Q: What does DFT (r2SCAN) give for an O atom (bonded to 2 Ga and 1 Zn; 2.99 Å from the defect) at an O vacancy (charge +2; the missing O was bonded to 1 In, 1 Ga and 1 Zn; nearest metals Zn at 2.2 Å, Ga at 3.0 Å, Zn at 3.4 Å, In at 3.4 Å and Zn at 3.4 Å) in low-density non-crystalline InGaZnO4 (mass density 5.24 g/cm³) (remark: not checked against measurements; a learned potential made the glass; the structure isn't a minimum in HSE06; includes a lasting rearrangement of the glass; without the cell's charged background, about 0.2 eV higher per unit of positive charge; with the core hole its sign may differ)?
A: The O 1s XPS binding energy shift (initial-state approximation) referenced to the mean of all O sites in the defect-free film is 0.38 eV and the O 1s BE shift (initial state only, same atom, defective minus pristine) is -0.04 eV.